DFT results

Calculations on Ba3AsCl3 (Pm-3m) with r2SCAN+rVV10 yield a volumetric mass density of 3.73 g/cm^3, a decomposition energy (negative if stable) of 66 meV per atom and a cohesive energy per atom of 4.35 eV/atom.
With r2SCAN+rVV10, we obtain for Li2SiTeSe2 (Cmc21) a volumetric mass density of 3.66 g/cm^3, a decomposition energy (negative if stable) of 18 meV per atom and a cohesive energy per atom of 3.53 eV/atom.
With DFT-r2SCAN, we obtain for Ag2AuAl (F-43m) a volumetric mass density of 10.95 g/cm^3, a decomposition energy (negative if stable) of 84 meV per atom, a cohesive energy per atom of 3.32 eV/atom and a DOS at EF of 0.25 per eV per atom.
Calculations on HgSnAs2 (I-42d) with r2SCAN+rVV10 yield a volumetric mass density of 6.93 g/cm^3, a decomposition energy (negative if stable) of 18 meV per atom, a cohesive energy per atom of 2.62 eV/atom and a DOS at EF of 0.01 per eV per atom.